First-principles data

[DFT (r2SCAN)] lanthanum lutetium oxide [C2/m], [100] axis strained uniaxially by -1%: direction-averaged hole mass m_h (harmonic mean) = 2.286 m_0, E_strain = 0.553 meV atom⁻¹, σ (uniaxial, tension positive) = -0.989 GPa
[DFT (LDA)] cadmium selenochromite spinel (remark: doubtful: the gap is so narrow that the bands may be inverted): direction-averaged hole mass m_h (harmonic mean) = 1.845 m_0
[DFT (PBEsol)] InGa3O6 [R3], (0001)-plane biaxial strain: -1% (remark: doubtful): direction-averaged hole mass m_h (harmonic mean) = 1.422 m_0
[DFT (PBEsol)] cadmium zirconate [R3c], [1-100] axis strained uniaxially by +3%: direction-averaged hole mass m_h (harmonic mean) = 2.431 m_0, E_strain = 6.514 meV atom⁻¹, σ (uniaxial, tension positive) = 5.500 GPa
[optB86b-vdW] ScInO3 [C2/m], fixed GaInO3 cell: direction-averaged hole mass m_h (harmonic mean) = 2.165 m_0
[PBE+D3(BJ)] Cs2AgBiIBr5 [I4mm], at 6 GPa: direction-averaged hole mass m_h (harmonic mean) = 0.252 m_0
[DFT (PBE)] Ca2Cl3Br [P-6m2] (remark: doubtful): direction-averaged hole mass m_h (harmonic mean) = 4.067 m_0
[PBE+D3(BJ)] 3R-MoSSe [R3m], +1% uniaxial strain along [11-20]: direction-averaged hole mass m_h (harmonic mean) = 0.742 m_0, E_strain = 1.003 meV atom⁻¹, σ (uniaxial, tension positive) = 1.852 GPa
[DFT (r2SCAN)] Pb2SnTiO6 [Pmm2]: direction-averaged hole mass m_h (harmonic mean) = 0.604 m_0
[DFT (PBEsol)] Ag3PbP7 [P2_1/m] (remark: doubtful: the gap is so narrow that the bands may be inverted): direction-averaged hole mass m_h (harmonic mean) = 0.504 m_0
[r²SCAN+D3(BJ)] MgSn5O6 [Pm]: direction-averaged hole mass m_h (harmonic mean) = 0.822 m_0
[DFT (PBEsol)] W2MoSe6, sheet, on the lattice of W2MoS6: direction-averaged hole mass m_h (harmonic mean) = 0.584 m_0
[rev-vdW-DF2] WMoTe4 [P-6m2], at 3 GPa (remark: doubtful): direction-averaged hole mass m_h (harmonic mean) = 1.372 m_0
[DFT (r2SCAN)] LaBiIn2O6 [R32]: direction-averaged hole mass m_h (harmonic mean) = 2.076 m_0
[PBE+D4] GaBP2 [R3m]: direction-averaged hole mass m_h (harmonic mean) = 0.263 m_0, Voigt–Reuss–Hill shear modulus = 83.62 GPa, VRH-averaged elastic modulus E = 199.5 GPa, elastic modulus C11 = 210.7 GPa, elastic modulus C12 = 45.08 GPa
[RPBE] Hf2Ti3O10 [R-3m]: direction-averaged hole mass m_h (harmonic mean) = 0.691 m_0